Sc2InGaN4 in Imm2 / PET-OMat-S (machine-learned potential) / formation energy: -0.91 eV per atom
Ta2RuAl3 in No. 194 / r2SCAN / formation energy: -0.50 eV per atom
Ga3AlAs4 in No. 156 / MACE-MPA-0 (machine-learned potential) / formation energy: -0.39 eV per atom
NiCu in Pm-3m / LDA (remark: doubtful: it includes the strain energy of another functional's geometry) / formation energy: 0.09 eV per atom
K2In2S3Te in No. 5 / AM05 / formation energy: -0.91 eV per atom
Hf5NbCo4 in No. 123 / PET-OMat-S (machine-learned potential) / formation energy: -0.30 eV per atom
SrP in No. 194, initialized in the wurtzite phase / PET-OMAD-S (machine-learned potential) / formation energy: -0.43 eV per atom
Ag2Ga2STe3 in Pm, P1 order with 50% unlike pairs / PET-OMAD-S (machine-learned potential) / formation energy: -0.18 eV per atom